When La2TiVS6 (space group P21/c) is calculated with r2SCAN (remark: without LO-TO splitting), the highest Γ-point phonon frequency is 352 cm⁻¹.